With r2SCAN, we obtain for Co substituting for Si at the coincidence interface of B20 CoSi(001) with Ti(0001) (most stable site, one antisite atom per 1.15 nm², matched at 6:15 surface cells, rotated by 0°, Ti strained by 3.4% and -0.5%) (remark: an idealized interface, with no sites tried inside the Ti; the partner has distorted; a lower structure may exist; the host has moments that may be an artifact; the interface was relaxed in a higher electronic state) a d$_{min}$(Co-Co) from the antisite atom of 2.37 angstrom, a Co antisite to nearest Si separation of 2.39 angstrom, a Co antisite to nearest Ti separation of 2.70 angstrom, a Bader charge on the Co antisite atom of -0.05 e, a Co antisite Hirshfeld magnetic moment of 1.71 μB and a Voronoi polyhedron volume, Co antisite of 12.4 Å³.